Calculated properties

PET-MAD-S 1.6 (machine-learned potential) predicts that a neutral Si-on-Ge antisite (site 1 of 3) in Ge₃Si₃N₈ (Cc) (supercell size: 28 atoms, reference: pure elements) has a formation energy of -2.44 eV.
PBEsol gives a neutral vacant Na site in sodium metathioborate (NaBS₂) (P2₁/c) (supercell size: 32 atoms, reference: pure elements) a formation energy of 3.24 eV.
MACE-MPA-0 (machine-learned potential) gives a neutral Hf vacancy (site 1 of 2) in Hf3ZrSe8 (P-3m1) (36-atom cell, from the pure elements) (remark: doubtful: it includes the strain energy of another functional's geometry) a formation energy of 7.00 eV.
PBEsol predicts that a neutral vacant Si site in orthorhombic palladium monosilicide (32-atom supercell, Si-rich conditions) has a formation energy of 1.11 eV.
LDA predicts that a neutral vacant Al site (next to 2 As and 2 P) in Al₅PSbAs₃ (P1) (supercell size: 30 atoms, reference: pure elements) (remark: doubtful: it includes the strain energy of another functional's geometry) has a formation energy of 4.44 eV.
LDA predicts that a neutral vacant Ga site in InGaS₂ (R3m) (supercell size: 28 atoms, reference: pure elements) (remark: doubtful: it includes the strain energy of another functional's geometry) has a formation energy of 2.43 eV.
r2SCAN gives a neutral vacant S site in PbSnSSe (Pmm2) (supercell size: 32 atoms, reference: pure elements) a formation energy of 1.67 eV.
PBE+D3 predicts that a neutral interstitial H atom in GaAlSb₂ (C2/m) (supercell size: 32 atoms, reference: pure elements) (remark: doubtful: it includes the strain energy of another functional's geometry) has a formation energy of 0.71 eV.
r2SCAN predicts that a neutral vacant S site in a sheet of TiSSe (supercell size: 36 atoms, reference: pure elements) (remark: doubtful: it includes the strain energy of another functional's geometry) has a formation energy of 2.16 eV.
BLYP predicts that a neutral Al-on-Ga antisite in Ga₂AlAs₃ (Imm2) (supercell size: 30 atoms, reference: pure elements) (remark: doubtful: it includes the strain energy of another functional's geometry) has a formation energy of -0.67 eV.
MACE-MPA-0 (machine-learned potential) predicts that a neutral vacant Mo site (site 1 of 2) in δ-molybdenum mononitride (P6₃mc) (32-atom supercell, Mo-rich conditions) has a formation energy of 0.97 eV.
PBE predicts that a neutral interstitial O atom in W₃GeSi₅ (Fmm2) (supercell size: 27 atoms, reference: pure elements) (remark: doubtful: it includes the strain energy of another functional's geometry) has a formation energy of 1.95 eV.